Simulation summary

crystal, space group, functional, V/N [Å³ per atom]
hexagonal Li₃Ir₂Pd, P-6m2, DFT (r2SCAN), 13.3
orthorhombic PbPd₄Te₃, Imm2, DFT (r2SCAN), 21.9